When the (103) face of ScTi2N3 (space group #71) is calculated with r2SCAN, the vacuum work function is 2.46 eV.